DFT results

Formula, Symmetry, Case, Method, Remark, Result
Sr2HfTiO6, I4/m, +2.4% biaxial strain in the (110) plane, DFT (PBEsol), doubtful, strain-induced change in total energy 16.16 meV atom⁻¹
Cr3Si-type Nb3Sb, -, -, MS2, doubtful, electronic DOS in a window of about ±0.2 eV centered on the Fermi energy 0.458 states/eV per atom
RbCs2AsBr6, Fm-3m, -, LAK, -, me* 0.51 mₑ
Ga8Te2Se5S, Pm, -, PBE+D3(BJ), -, a-axis lattice constant 6.616 angstrom; b 3.834 angstrom; c lattice constant 16.18 angstrom; theoretical density 5.016 g/cm3; mean nearest-neighbour distance 2.469 angstrom; cell angle beta (conventional cell) 90.48 degrees